Simulation summary

When C10H8CdCl2N2 [Pban] is calculated with r2SCAN+rVV10, the electron mass within layers is 3.8 m_e, the electron density of states mass is 6.2 m_e, the effective density of conduction states at 300 K is 3.9e+20 per cm³, the distance to the next conduction band is 0.00 eV, the hole mass is 2.5 m_e and the hole mass within layers is 1.7 m_e. We ran r2SCAN+rVV10 on tantalum diselenide (TaSe$_{2}$) [C2/m] and found that its electron mass within layers is 0.35 m_e, its electron density of states mass is 0.73 m_e, its effective density of conduction states at 300 K is 1.6e+19 per cm³, its distance to the next conduction band is 1.61 eV, its hole mass is 0.84 m_e and its hole mass within layers is 0.65 m_e. When LaSb$_{3}$Te$_{6}$ [P2$_{1}$/m] is calculated with r2SCAN+rVV10, the electron mass within layers is 0.53 m_e, the electron density of states mass is 0.91 m_e, the effective density of conduction states at 300 K is 2.2e+19 per cm³, the distance to the next conduction band is 0.01 eV, the hole mass is 0.73 m_e and the hole mass within layers is 0.82 m_e. We ran r2SCAN+rVV10 on Cd$_{2}$TcBr$_{8}$ [C2/m] and found that its electron mass within layers is 24 m_e, its electron density of states mass is 11 m_e, its effective density of conduction states at 300 K is 8.9e+20 per cm³, its distance to the next conduction band of its spin is 0.00 eV, its hole mass is 3.0 m_e and its hole mass within layers is 8.6 m_e. We ran r2SCAN+rVV10 on tin diiodide (SnI$_{2}$) [C2/m] and found that its electron mass within layers is 0.35 m_e, its electron density of states mass is 0.45 m_e, its effective density of conduction states at 300 K is 7.6e+18 per cm³, its distance to the next conduction band is 0.38 eV, its hole mass is 0.71 m_e and its hole mass within layers is 0.64 m_e. We ran r2SCAN+rVV10 on CuICl [P$\bar{1}$] and found that its electron mass within layers is 1.2 m_e, its electron density of states mass is 4.9 m_e, its effective density of conduction states at 300 K is 2.7e+20 per cm³, its distance to the next conduction band of its spin is 0.10 eV, its hole mass is 2.4 m_e and its hole mass within layers is 2.9 m_e. We ran r2SCAN+rVV10 on C$_{13}$H$_{12}$Br$_{2}$N$_{4}$OPb [P$\bar{1}$] and found that its electron mass within layers is 2.9 m_e, its electron density of states mass is 5.2 m_e, its effective density of conduction states at 300 K is 3e+20 per cm³, its distance to the next conduction band is 0.02 eV, its hole mass is 5.0 m_e and its hole mass within layers is 7.5 m_e. We ran r2SCAN+rVV10 on BiCdI [P2$_{1}$/m] and found that its electron mass within layers is 0.19 m_e, its electron density of states mass is 0.34 m_e, its effective density of conduction states at 300 K is 5e+18 per cm³, its distance to the next conduction band is 0.75 eV, its hole mass is 0.60 m_e and its hole mass within layers is 0.69 m_e.